Calculated properties

An O atom (bonded to 2 Ga and 1 Zn; 3.79 Å from the defect) at interstitial H (charge -1; as H on metal; nearest metals Zn at 1.6 Å, Zn at 1.7 Å, Ga at 2.8 Å, Ga at 3.3 Å and Zn at 3.4 Å) in amorphous oxide of Ga and Zn in the atomic ratio 1:1 was studied in r²SCAN (remark: such values missed their lab check; a learned potential made the glass; usually not the lowest form at this charge; includes a lasting rearrangement of the glass), where its ¹⁷O C_Q equals 6.44 MHz and its η (EFG) equals 0.40. Within LAK on r2SCAN geometries, an O atom (bonded to 4 Zn; 3.41 Å from the defect) at an O vacancy holding one H (charge +1; as H on metal; the missing O was bonded to 2 In and 2 Zn; nearest metals Zn at 2.0 Å, In at 2.3 Å, In at 2.3 Å, Zn at 3.0 Å and Zn at 3.1 Å) in In-Ga-Zn oxide (amorphous, 2:1:3 metal atomic ratio) (remark: such values missed their lab check; a learned potential made the glass) is found to have a ¹⁷O C_Q of 2.43 MHz. An O atom (bonded to 1 In and 2 Ga; 2.72 Å from the defect) at an O vacancy holding one H (charge -1; as H on metal; the missing O was bonded to 2 In and 1 Ga; nearest metals In at 1.9 Å, In at 2.1 Å, Ga at 2.4 Å, Ga at 3.3 Å and Ga at 3.4 Å) in In-Ga-Zn oxide (amorphous, 3:2:1 metal atomic ratio) was studied in LAK on r2SCAN geometries (remark: such values missed their lab check; a learned potential made the glass; it may ionize in a larger cell; metals trap two of the electrons, and in HSE06 such forms are almost never as stable as charge +1), where its ¹⁷O C_Q equals 5.06 MHz. An O atom (bonded to 2 In and 1 Ga; 3.28 Å from the defect) at an O vacancy (charge 0; the missing O was bonded to 1 In and 2 Ga; nearest metals In at 1.5 Å, Ga at 1.9 Å, In at 3.2 Å, Ga at 3.2 Å and Ga at 3.4 Å) in amorphous oxide of In and Ga in the atomic ratio 2:1 was studied in LAK on r2SCAN geometries (remark: such values missed their lab check; a learned potential made the glass; includes a lasting rearrangement of the glass), where its ¹⁷O C_Q equals 4.90 MHz. Within HSE06 on r2SCAN geometries, an O atom (bonded to 3 In; 2.91 Å from the defect) at an O vacancy holding one H (charge -1; as H on metal; the missing O was bonded to 3 In and 1 Ga; nearest metals In at 2.2 Å, In at 2.6 Å, Ga at 2.7 Å, In at 2.8 Å and In at 3.3 Å) in In-Ga-Zn oxide (amorphous, 5:1:6 metal atomic ratio) (remark: such values missed their lab check; a learned potential made the glass; it may ionize in a larger cell; metals trap two of the electrons, and in HSE06 such forms are almost never as stable as charge +1) is found to have a ¹⁷O C_Q of 5.77 MHz. Within LAK on r2SCAN geometries, an O atom (bonded to 2 In and 2 Zn; 3.63 Å from the defect) at interstitial H (charge +1; as a hydroxyl; nearest metals In at 2.6 Å, In at 2.7 Å, In at 2.8 Å, In at 2.9 Å and In at 3.1 Å) in amorphous oxide of In and Zn in the atomic ratio 5:1 (remark: such values missed their lab check; a learned potential made the glass) is found to have a ¹⁷O C_Q of 1.95 MHz. Within r2SCAN with semicore states, an O atom (bonded to 2 In and 2 Zn at 2.07 to 2.15 Å) in In-Ga-Zn oxide (amorphous, 4:1:1 metal atomic ratio) (defect-free, melt-quenched sample 7) (remark: such values missed their lab check; a learned potential made the glass) is found to have a ¹⁷O C_Q of -1.96 MHz. An O atom (bonded to 1 In, 1 Ga and 1 Zn; 3.09 Å from the defect) at an O vacancy (charge +2; the missing O was bonded to 2 In and 1 Ga; nearest metals Ga at 2.4 Å, In at 2.4 Å, In at 2.4 Å, Zn at 3.0 Å and In at 3.6 Å) in amorphous In-Ga-Zn oxide (In:Ga:Zn = 1:2:1) was studied in r²SCAN (remark: such values missed their lab check; a learned potential made the glass), where its ¹⁷O C_Q equals 5.67 MHz and its η (EFG) equals 0.20.